{"formula": "Mg_W in a-W36Si14N50", "case": "mean over sites", "xc": "PBEsol on r²SCAN geometries", "remark": "not checked against measurements; a learned potential made the glass; only 1 site gave a value; sites were chosen for an easy hop of the host's atom", "binding energy to a neighbouring W vacancy (positive if they attract) [eV]": 0.72, "activation energy of the vacancy hop relative to W's own (barrier difference less binding) [eV]": -0.84}
{"formula": "Re_W in a-Ru46W28N26", "case": "mean over sites", "xc": "RPBE on r²SCAN geometries", "remark": "not checked against measurements; a learned potential made the glass; only 2 sites gave a value; sites were chosen for an easy hop of the host's atom", "binding energy to a neighbouring W vacancy (positive if they attract) [eV]": 0.14, "barrier to hop into a neighbouring W vacancy [eV]": 1.40, "activation energy of the vacancy hop relative to W's own (barrier difference less binding) [eV]": -0.05}
{"formula": "Li_W in a-W36Si14N50", "case": "mean over sites", "xc": "PBEsol on r²SCAN geometries", "remark": "not checked against measurements; a learned potential made the glass; only 1 site gave a value; sites were chosen for an easy hop of the host's atom", "binding energy to a neighbouring W vacancy (positive if they attract) [eV]": -0.16, "activation energy of the vacancy hop relative to W's own (barrier difference less binding) [eV]": -1.04}
{"formula": "P_W in a-W50Si20N30", "case": "mean over sites", "xc": "PBEsol on r²SCAN geometries", "remark": "not checked against measurements; a learned potential made the glass; some hops differ from the host atom's; some hops don't start from their lowest state; only 2 sites gave a value; sites were chosen for an easy hop of the host's atom", "binding energy to a neighbouring W vacancy (positive if they attract) [eV]": 0.48, "activation energy of the vacancy hop relative to W's own (barrier difference less binding) [eV]": -0.72}
{"formula": "Bi_W in a-W39Si23N38", "case": "mean over sites", "xc": "RPBE on r²SCAN geometries", "remark": "not checked against measurements; a learned potential made the glass; some hops differ from the host atom's; only 2 sites gave a value; sites were chosen for an easy hop of the host's atom", "binding energy to a neighbouring W vacancy (positive if they attract) [eV]": 1.73, "activation energy of the vacancy hop relative to W's own (barrier difference less binding) [eV]": -1.51}
{"formula": "V substituting for W in amorphous W4N", "case": "mean over sites", "xc": "PBEsol on r²SCAN geometries", "remark": "not checked against measurements; a learned potential made the glass; some hops differ from the host atom's; sites were chosen for an easy hop of the host's atom", "binding energy to a neighbouring W vacancy (positive if they attract) [eV]": -0.13, "activation energy of the vacancy hop relative to W's own (barrier difference less binding) [eV]": 0.01}
{"formula": "Li_W in a-WSi2", "case": "mean over sites", "xc": "RPBE on r²SCAN geometries", "remark": "not checked against measurements; a learned potential made the glass; some hops don't start from their lowest state; sites were chosen for an easy hop of the host's atom", "binding energy to a neighbouring W vacancy (positive if they attract) [eV]": 0.14, "barrier to hop into a neighbouring W vacancy [eV]": 0.63, "activation energy of the vacancy hop relative to W's own (barrier difference less binding) [eV]": -1.96}
{"formula": "Ge_W in a-Ta40W35Si25", "case": "mean over sites", "xc": "r2SCAN", "remark": "not checked against measurements; a learned potential made the glass; only 1 site gave a value; sites were chosen for an easy hop of the host's atom", "binding energy to a neighbouring W vacancy (positive if they attract) [eV]": 0.30, "barrier to hop into a neighbouring W vacancy [eV]": 1.26, "activation energy of the vacancy hop relative to W's own (barrier difference less binding) [eV]": -1.81}